crystal; case; method; remark; result
reaction GaH2I(g) → GaH2(g) + I(g); -; r2SCAN-D4//ωB97X-D3(BJ); not checked against measurements; energy required to break the bond at T = 0 K 3.27 eV
molecule of O2 occupying an interstice in an amorphous oxide of In and Zn in the atomic ratio 2:1; at a site beside a void where it rests at charge 0 as a triplet O2 molecule, with O bonded to Zn at 2.20 Å, and O bonded to Zn at 2.22 Å; HSE06 hybrid DFT; "a learned potential made the glass; not checked against measurements, and a related check on crystals missed; one site in one model; includes a lasting rearrangement of the glass"; effective U parameter (correlation energy) 0.06 eV
SiH3Cl on the bare (001) surface of TiSi2 in the C54 structure; coverage 0.64 per nm², intact; r2SCAN+rVV10; "the thin slab distorts; the surface is metastable, as it has a lower form; at best metastable, as a reacted form is lower in r2SCAN+rVV10"; "shortest adsorbate–surface Si–Ti distance 2.60 Å; shortest adsorbate–surface H–Ti distance 1.84 Å; largest Δd(Si-H) on adsorption 0.241 Å; largest Δd(Si-Cl) on adsorption 0.072 Å"
amorphous SiO2 with 4.1 OH per nm²; "trichloro(cyclopentadienyl)hafnium adsorbed on a full inhibitor layer of (dimethylamino)trimethylsilane (bound by SiMe3(NMe2) + H* → SiC3H9* + C2H7N; 2.8 per nm²), less one molecule per cell,, 1.45 nm² cell"; r2SCAN+rVV10; "not checked against measurements; one patch of a glass that a learned potential made; the slab has a lower form"; E_ads of the molecule (negative = bound) -0.75 eV
bare Pt(111) surface; inhibitor layer of bis(dimethylamino)dimethylsilane (bound by SiMe2(NMe2)2 → SiC6H17N2* + ½ H2), 1.67 nm² cell; r2SCAN+rVV10; "this method missed its lab check on layers' densities and losses; another form might fill its gaps"; saturation packing density, limited by available sites or by a loss of over 1.2 eV in energy gain relative to the first molecule 1.2 molecules per nm²
2×1-reconstructed silicon (100) surface with each dimer capped by one OH and one H, every OH at the same end along the row; reaction O-H* + SiH2Cl2 → O-SiH2Cl* + HCl (first ligand exchange), 1.18 nm² cell; r2SCAN+rVV10; -; "transition-state shift in the cell's outward dipole with respect to the surface before the reaction step -0.51 e Å; Hirshfeld partial charge of the reacting O at the TS -0.18 e; Hirshfeld partial charge of the reacting H at the TS 0.13 e; Hirshfeld partial charge of the reacting Si at the TS 0.36 e; Hirshfeld partial charge of the reacting Cl at the TS -0.19 e; change in outward dipole moment per cell from the pre-reaction to the post-reaction surface (any gaseous product removed) -0.04 e Å"
a Si dangling bond (backed by two Si and one Ge) near the interface of HfO2/SiO2 on Si0.75Ge0.25(001) strained to Si; 0.4 Å into the Si0.75Ge0.25 from interface 1, the upper (001) face of Si0.75Ge0.25 against SiO2, total charge +1, reaction: Si-H + H on an anion → bare Si + H2; r2SCAN + transition-state theory with a kT/h prefactor; "one path at one site in one model; the reactants have a lower arrangement; the same calculation in HSE06 missed its lab check"; "log10 of the ZPE-corrected forward rate constant in s⁻¹ at 125 °C 1.7; log10 of the ZPE-corrected forward rate constant in s⁻¹ at 400 °C 6.5"
Na/Ga co-doped rocksalt ZnO with 25% Na and 25% Ga on the cation sites; stress-free, one quasi-random Zn24Na12Ga12O48 cell; HSE06 on r2SCAN+rVV10 geometries; not checked against measurements; "E_VBM − E_VBM(wurtzite), aligned at the anions -1.08 eV; CBM offset from the wurtzite phase with alignment at the anions 0.62 eV"
SiO2 layer on Si(110) (model no. 2); Si dangling bond (backed by three Si, a centre of the Pb family) near the interface, 1.2 Å into the Si from interface 1, Fermi level at the VBM of Si, against H2 molecules; HSE06 hybrid DFT; "one site in one model; not checked against measurements"; "E_form(q = +1) with respect to the H-passivated site 1.00 eV; E_form(q = 0) with respect to the H-passivated site 1.09 eV; E_form(q = -1) with respect to the H-passivated site 2.08 eV"
Mo native oxide, modeled as a-MoO3 with 4.1 OH/nm²; "reaction [C2H3O2]* + Ru(tmm)(CO)3 → [C2H3O2]Ru(tmm)(CO)2* + CO (Ru(tmm)(CO)3 = tricarbonyl(trimethylenemethane)ruthenium) at a full inhibitor layer of acetic acid (bound by AcOH + OH* → C2H3O2* + H2O; 4.1 per nm²), 1.46 nm² cell"; r2SCAN+rVV10; "not checked against measurements; a structure isn't fully relaxed; from a constrained structure, not a true saddle; one patch of a glass that a learned potential made; the reference layer relaxed to a lower form"; "energy of the transition state with respect to the separated reactants 1.22 eV; barrier height measured from the adsorbed state 1.83 eV"
CH2CCHCCH2 adsorbate on the aluminum-terminated (001) face of θ-CuAl2; -; RPBE//rev-vdW-DF2; the same calculation in rev-vdW-DF2 missed its lab check; formation energy (reference species: CH4(g), H2(g)) 6.51 eV
electron-induced heterolytic cleavage AsF2 → AsF⁺ + F⁻ in the gas phase; -; r2SCAN-D4//ωB97X-D3(BJ); not checked against measurements; thermochemical threshold at 0 K 10.78 eV